Computed values

Hg3ZnSe4 (space group P-43m); Stillinger-Weber (force field); energy of mixing from ZnSe and HgSe in the F-43m structure: 8.876 meV/atom
HgZn3Se4 (space group P-43m); PBE; energy of mixing from ZnSe and HgSe in the F-43m structure: 15.89 meV/atom